Calculated properties

formula & symmetry & system & theory & remark & result \\
\hline
R-3 Te4O9(0001) on Fd-3m C(111) & - & - & r²SCAN+rVV10 & - & shortest distance across the interface 1.39 angstrom \\
cubic LiCl(100) grown on tetragonal AgInSe$_{2}$(110) & - & - & r²SCAN+rVV10 & - & ideal work of separation 0.178 J/m2; shortest distance across the interface 2.77 angstrom; interface dipole potential -0.441 eV \\
P63/mmc BN(0001) on Pnma ThS2(001) & - & - & r²SCAN+rVV10 & - & ideal work of separation 0.413 J/m2; shortest distance across the interface 3.15 angstrom; interface dipole potential -0.792 eV \\
orthorhombic Gd$_{3}$NbO$_{7}$(010) covered by orthorhombic CaTiO$_{3}$(010) & - & - & r²SCAN+rVV10 with HSE06 band edges & 4f levels left out & valence band step from Gd$_{3}$NbO$_{7}$ to CaTiO$_{3}$ -0.510 eV; conduction band step from Gd$_{3}$NbO$_{7}$ to CaTiO$_{3}$ -0.843 eV \\
monoclinic Ba$_{3}$As$_{14}$(010) covered by tetragonal AlGaAs$_{2}$(100) [zincblende (110)] & - & - & r²SCAN+rVV10 with HSE06 band edges & - & valence band step from Ba$_{3}$As$_{14}$ to AlGaAs$_{2}$ 0.000666 eV; conduction band step from Ba$_{3}$As$_{14}$ to AlGaAs$_{2}$ -0.00768 eV \\
trigonal SrMg$_{2}$Sb$_{2}$(0001) grown on orthorhombic SrCaGe(001) & - & - & r²SCAN+rVV10 & - & ideal work of separation 1.19 J/m2; shortest distance across the interface 2.52 angstrom; interface dipole potential 0.796 eV \\
Fm-3m NaBr(110) on F-43m CdTe(110), fit 2 & - & - & r²SCAN+rVV10 & - & ideal work of separation 0.188 J/m2; shortest distance across the interface 2.88 angstrom; interface dipole potential -0.457 eV \\
cubic MgS(100) grown on cubic CuCl(100), lattice match 2 & - & - & r²SCAN+rVV10 & - & ideal work of separation 0.777 J/m2; shortest distance across the interface 2.23 angstrom; interface dipole potential -0.394 eV \\
Sc6Al2O & Fm-3m & (331) surface & r2SCAN & - & γ$_{surf}$ 1.43 J/m2 \\
rhombohedral BaTiO$_{3}$(11$\bar{2}$0) covered by cubic AlAs(110), lattice match 2 & - & - & r²SCAN+rVV10 with HSE06 band edges & - & valence band step from BaTiO$_{3}$ to AlAs 1.70 eV; conduction band step from BaTiO$_{3}$ to AlAs 0.0102 eV \\
cubic RuS$_{2}$(100) covered by cubic NaCl(100) & - & - & r²SCAN+rVV10 with HSE06 band edges & - & valence band step from RuS$_{2}$ to NaCl -2.95 eV; conduction band step from RuS$_{2}$ to NaCl 1.98 eV \\
Fm-3m Au(111) on R32 Ga7Te10(01-12) & - & - & r²SCAN+rVV10 & - & shortest distance across the interface 2.47 angstrom; interface dipole potential 0.354 eV \\
cubic MnSe(100) grown on cubic MnS(100) & - & - & r²SCAN+rVV10 & - & ideal work of separation 1.01 J/m2; shortest distance across the interface 2.63 angstrom; interface dipole potential 0.303 eV \\
rhombohedral Ba$_{3}$P$_{2}$O$_{8}$(0001) covered by hexagonal MoTe$_{2}$(0001) & - & - & r²SCAN+rVV10 with HSE06 band edges & - & valence band step from Ba$_{3}$P$_{2}$O$_{8}$ to MoTe$_{2}$ 0.452 eV; conduction band step from Ba$_{3}$P$_{2}$O$_{8}$ to MoTe$_{2}$ -5.40 eV \\
cubic CdO(100) grown on tetragonal BiOF(001) & - & - & r²SCAN+rVV10 & - & ideal work of separation 0.646 J/m2; shortest distance across the interface 2.43 angstrom; interface dipole potential -0.216 eV \\
cubic NaCl(100) grown on cubic CaO(100) & - & - & r²SCAN+rVV10 & - & ideal work of separation 0.303 J/m2; shortest distance across the interface 2.44 angstrom; interface dipole potential 0.527 eV \\